Calculated properties

We ran r²SCAN+rVV10 on a 3-atom Ru cluster on monolayer MoS2 (lowest form found, unreacted with the surface) (remark: this method missed its lab check; rests on an intact structure that is metastable against reacting with the surface) and found that its binding energy of one atom to the rest of the adsorbed cluster, relative to an isolated adatom (positive if bound) is 1.71 eV.